Task: estimate the PBEsol result for the (100) KHBr2 surface (I4/mcm, #140) (slab thickness = 14.5 Å).
Answer: E_vac − E_VBM 6.84 eV

Q: What does PBEsol give for a neutral Sc-on-Ir antisite in Sc5Ir3 (P63/mcm) (32-atom cell)?
A: The average DOS within approximately ±0.4 eV of the Fermi level is 0.893 states/eV per atom.

Q: What does r2SCAN give for a free-standing 2D crystal of VSnS2Se2 (Pm, #6) (2-layer stack) (remark: doubtful)?
A: The work function φ is 5.99 eV.

Task: estimate the HSE06 result for As incorporated on the Al sublattice in rock-salt AlN (on 1 of 27 sublattice sites) (remark: doubtful: it includes the strain energy of another functional's geometry).
Answer: energy of substitution 7.14 eV

Q: What does HSE06 give for a neutral C interstitial in Sc2NiIn (P4/mmm) (32-atom cell)?
A: The average DOS within approximately ±0.4 eV of the Fermi level is 0.365 states/eV per atom.

Task: estimate the vdW-DF2 result for the (110) Sc3CoIn2 surface (P4/mmm, #123) (slab thickness = 6.7 Å).
Answer: computed bandgap 0.00 eV

Task: estimate the r2SCAN result for a neutral Ga vacancy in GaAlBN3 (P21) (36-atom cell, from the pure elements).
Answer: E_form 6.11 eV

Q: What does MACE-MPA-0 (machine-learned potential) give for Sr2AlGeAs (P2_1/m, #11)?
A: The Debye temperature Θ_D from the average sound velocity is 216.4 K.